DFT results

Be<sub>2</sub>Ge<sub>5</sub>N<sub>8</sub> (100) surface (P2<sub>1</sub>/m, #11) by GGA-PBEsol -> ionisation energy 5.63 eV
Sr3ON4 (I4/mmm), (110) surface by r²SCAN+rVV10 -> ionisation energy 2.15 eV
Y4Zr3O12 (P-1), (111) surface by r²SCAN -> ionisation energy 6.34 eV
LuCuO<sub>2</sub> (10-10) surface (P6<sub>3</sub>/mmc, #194) by r²SCAN -> ionisation energy 4.71 eV
ScSeS (P-1), (011) surface by r²SCAN -> ionisation energy 6.17 eV
BeAl<sub>2</sub>SiAs<sub>4</sub> (102) surface (I-42m, #121) by r²SCAN -> ionisation energy 5.48 eV
NdO(OH) (P2<sub>1</sub>, #4), (100) surface by r²SCAN+rVV10 (remark: 4f levels left out) -> ionisation energy 4.97 eV
lithium fluoride (0001) surface (P6<sub>3</sub>/mmc, #194) by r²SCAN -> ionisation energy 8.29 eV [measured: LiF (Fm-3m): ionisation energy 12 eV (approximate value, top of F 2p valence band)]